Simulation summary

formula, space group, functional, result
Sc4IrGa12, Im-3m, r2SCAN, bulk modulus 99 GPa
Hg2Cd3SeS4, "I-4m2, no. 119", r2SCAN+rVV10, distance to the next valence band 0.00 eV